First-principles data

interstitial H near the interface of HfSiO4 on Si(001) (0.2 Å into the amorphous HfSiO4 from interface 1, the upper (001) face of Si against HfSiO4, bonded to 1 Hf + 1 Si at charge +1, bonded to 1 Si at charge -1) was studied in HSE06 (remark: one site in one model; shallow levels aren't counted; includes a wider rearrangement of the stack), where its charge state of lowest formation energy over the whole Si band gap equals 1 e.
Within TASK, interstitial O near the interfaces of the Si(001)/SiO2/Hf0.5Zr0.5O2 stack (0.1 Å into the Si from interface 4, the lower (001) face of Si against SiO2, bonded to 2 Si at charge 0, bonded to 2 Si at charge -2) (remark: one site in one model; shallow levels aren't counted; the defect moves or rebonds away from this site) is found to have a charge state of lowest formation energy over the whole Si band gap of 0.00 e.
an O vacancy with added Cl near the interface of HfO2 on Si(001) (0.3 Å into the amorphous HfO2 from interface 1, the upper (001) face of Si against HfO2) was studied in HSE06 (remark: one site in one model; shallow levels aren't counted; the defect moves or rebonds away from this site; includes a wider rearrangement of the stack), where its charge state of lowest formation energy over the whole Si band gap equals 1 e.
A Si dangling bond (backed by three Si, a centre of the Pb family) with added Cl near the interface of (110) silicon with a SiO2 overlayer (0.8 Å into the Si from interface 2) was studied in r2SCAN (remark: one site in one model; shallow levels aren't counted; a lower structure may be missing), where its charge state of lowest formation energy over the whole Si band gap equals 0.00 e.